Ba on Bi's site in BiSbTe3 in P2/m (an ordered alloy, with the pure elements as reservoirs) was studied in r²SCAN+rVV10 with HSE06 band edges (remark: an unsure finite-size correction; not checked against measurements), where its formation energy with Fermi level in mid gap equals -2.81 eV and its most stable charge with Fermi level in mid gap equals -1 e. Within HSE06, selenium at the oxygen position (SeO) in C-type Dy₂O₃ (chemical potentials referenced to the elemental phases) (remark: the guest's 4f shell is frozen; not checked against measurements) is found to have a formation energy with Fermi level in mid gap of 5.04 eV, a most stable charge with Fermi level in mid gap of 0.00 e, a formation energy with Fermi level at valence band top (charge +4) of -1.23 eV, a formation energy with Fermi level at valence band top (charge +2) of 1.26 eV, a formation energy with Fermi level at valence band top (charge 0) of 5.04 eV and a formation energy with Fermi level at valence band top (charge -1) of 10.18 eV. Chlorine at an interstitial site (Clᵢ) in galena (PbS) in #225 (chemical potentials referenced to the elemental phases) was studied in r²SCAN+rVV10 with HSE06 band edges (remark: a lower state may be missing; the guest may have taken a host atom's site; not checked against measurements), where its formation energy with Fermi level in mid gap equals 0.64 eV and its most stable charge with Fermi level in mid gap equals 1 e. Iridium at the aluminum position (IrAl) in ordered Ga₀.₇₅Al₀.₂₅P in #215 (ordered alloy, elemental reference states for all atomic chemical potentials) was studied in rev-vdW-DF2 with HSE06 band edges (remark: a lower state may be missing; not checked against measurements), where its formation energy with Fermi level in mid gap equals 2.61 eV and its most stable charge with Fermi level in mid gap equals 0.00 e. Ba on Bi's site in rhombohedral Bi2Se3 in R-3m (with the pure elements as reservoirs) was studied in HSE06 (remark: not checked against measurements), where its formation energy with Fermi level in mid gap equals -2.90 eV, its most stable charge with Fermi level in mid gap equals -1 e, its formation energy with Fermi level at valence band top (charge +1) equals -2.63 eV and its formation energy with Fermi level at valence band top (charge -1) equals -2.48 eV. Within HSE06, gold at an interstitial site (Auᵢ) in GaSb (chemical potentials referenced to the elemental phases) (remark: an unsure finite-size correction; a lower state may be missing; not checked against measurements) is found to have a formation energy with Fermi level in mid gap of 1.79 eV, a most stable charge with Fermi level in mid gap of 1 e, a formation energy with Fermi level at valence band top (charge +1) of 1.35 eV and a formation energy with Fermi level at valence band top (charge 0) of 2.19 eV.